Computed values

kesterite Ag2ZnGeS4 [I-4]; r²SCAN; ρ: 4.66 g/cm³; ΔE vs. competing phases: -19 meV atom⁻¹; cohesive energy Ec: 3.33 eV atom⁻¹; vs measured: Ag2ZnGeS4 (tetragonal): density 4.6799 g/cm³ (calculated from X-ray lattice parameters)
Al1 Ba2 Te5 Y1 [Cmc21, orthorhombic]; r²SCAN; magnetic moment: 0.0 μB/atom
As2 Se1 Te2 [R-3m, rhombohedral]; Boltzmann equation in r2SCAN+D4; average phonon broadening relative to mode frequency at 300 K from the BTE with the r2SCAN functional: 15.72 %
Hf1 N1 Ti1 Zn1(10-10) surface [P63mc, hexagonal]; r²SCAN; surface energy per unit area: 1.6 J/m²
B2 Hf1 Nb1 [Amm2, orthorhombic]; Ziman's formula (on r2SCAN's electron-phonon coupling, with PBEsol's spin-orbit correction); temperature coefficient of the phonon-limited resistivity at 300 K (r2SCAN, with any spin-orbit correction): 0.455 % per K
H1 Si1 Y1 [Cmcm, orthorhombic]; r²SCAN; magnetic moment: 0.0 μB/atom
beta-mercury tetraborate; HSE06; magnetic moment: 0.0 μB/atom
Tb3Co2Ge3 [Cmcm]; r²SCAN; average volume per atom: 19 Å³/atom
Ca1 O4 Ru1 [P-1, triclinic]; r²SCAN (remark: without scattering by spins); κL along a at 300 K (BTE, r2SCAN): 3.28 W/(m K); b-axis κl at T = 300 K obtained by solving the BTE with the r²SCAN functional: 2.92 W/(m K); c-axis phonon thermal conductivity κph at T = 300 K (Boltzmann transport equation, r²SCAN meta-GGA): 3.50 W/(m K); isotopically pure average lattice thermal conductivity at 300 K (r2SCAN, BTE): 3.05 W/(m K); max. principal κL (300 K, BTE, r2SCAN): 3.96 W/(m K)
Rb2CrO3 [Cmce]; r²SCAN; ρ: 3.96 g/cm³; ΔE vs. competing phases: 26 meV atom⁻¹; cohesive energy Ec: 4.25 eV atom⁻¹
Na1 O4 Rb1 Zn3 [Cm, monoclinic]; TASK; computed min. direct gap minus Eg (TASK mGGA): 0.00 eV
V2SiO5 [I41/amd]; HSE06 (remark: without scattering by spins); κL along a at 300 K (HSE06, BTE): 18.27 W/(m K); HSE06-BTE κl ∥ b at 300 K: 18.27 W/(m K); HSE06 lattice thermal conductivity κ_lat in the c direction at 300 K from the phonon Boltzmann equation: 8.46 W/(m K); isotropic average of κl at 300 K in the absence of isotopic disorder (HSE06 Boltzmann transport calculation): 15.02 W/(m K); κph at 300 K along the most thermally conductive direction, from the BTE at the HSE06 level: 18.27 W/(m K)
Al1 Ga1 Te2 [P-6m2, hexagonal]; r²SCAN; magnetic moment: 0.0 μB/atom
Ni1 O5 Te2 [Pnma, orthorhombic]; r2SCAN+U with independent particles and r2SCAN+U's gap; constringence: 12.3; polarization-dependent absorption edge shift: 0.22 eV; independent-particle electronic dielectric constant: 4.89; abs. coeff. (589 nm): 0.00 per μm; maximum theoretical power conversion efficiency (PCE) of a solar absorber layer 50 nm thick: 1.7 %
Ca1 Ge1 Mg1 O4 [Pnma, orthorhombic]; r²SCAN; average volume per atom: 13 Å³/atom
In1 Pb4 Te5 [I4/mmm, tetragonal]; r2SCAN+rVV10; computed bandgap energy: 0.0 eV
Al2 Ba1 Zn3 [P6/mmm, hexagonal]; r²SCAN; shear modulus G: 33 GPa; Young's modulus: 82 GPa
filled skutterudite Co4SnSb12; r2SCAN, from the Fermi surface; mean intraband plasma frequency: 2.88 eV
Li1 N3 Si2 [Cmc21, orthorhombic], temperature: 300, mass of: Li, mass: 40.0; Boltzmann equation in r2SCAN, with Li's mass set to 40; share of κ_lat due to interband phonon tunnelling at 300 K (r2SCAN, Boltzmann equation, mass substitution on one element): 2.00 %; four-phonon contribution to the total scattering rate of heat-carrying phonons at 300 K with one element's mass modified (BTE, r2SCAN): 7.0 %; mean free path above which phonons carry half of the heat at 300 K (Boltzmann transport equation, r²SCAN, altered mass for one element): 171.3 nm; lattice thermal conductivity along the a axis at 300 K from the Boltzmann transport equation in r2SCAN with the atomic mass of one element changed: 20.70 W/(m K); r2SCAN lattice thermal conductivity κ_lat in the b direction at 300 K from the Boltzmann transport equation with one element's mass altered: 23.81 W/(m K); lattice thermal conductivity along the c axis at 300 K (BTE, r2SCAN, one element's mass modified): 26.10 W/(m K)
Cu2 Gd1 Nb1 O8 Sr2 [I4/mcm, tetragonal]; r2SCAN+U; bulk modulus B: 142 GPa
Al2 O2 Y5 [Imma, orthorhombic]; r²SCAN; shear modulus G: 34 GPa; Young's modulus: 89 GPa
Bi1 Ca2 Mn1 O6 [Cmc21, orthorhombic]; HSE06 (remark: without scattering by spins); κL along a at 300 K (HSE06, BTE): 1.84 W/(m K); HSE06-BTE κl ∥ b at 300 K: 0.90 W/(m K); HSE06 lattice thermal conductivity κ_lat in the c direction at 300 K from the phonon Boltzmann equation: 2.89 W/(m K); isotropic average of κl at 300 K in the absence of isotopic disorder (HSE06 Boltzmann transport calculation): 1.88 W/(m K); κph at 300 K along the most thermally conductive direction, from the BTE at the HSE06 level: 2.89 W/(m K)
Cr2 O8 Sc1 Tl1 [C2/m, monoclinic]; r2SCAN+U; average volume per atom: 17 Å³/atom
Ag2 Mg1 S4 Sn1 [P-42m, tetragonal]; a learned potential, harmonic, on a structure that the potential relaxed and DFT didn't; frequency of the softest zone-centre optic mode with a machine-learning interatomic potential (negative when imaginary): 28 1/cm; MLIP highest zone-center phonon frequency without the non-analytical correction: 358 1/cm; minimum phonon frequency over cell-doubling q-points with a machine-learned interatomic potential (negative values denote imaginary frequencies): 27 1/cm; largest imaginary phonon frequency from a machine-learning potential (given as negative, 0 if none): 0 1/cm; MLIP maximum phonon frequency: 392 1/cm; MLIP-predicted mean phonon wavenumber: 195 1/cm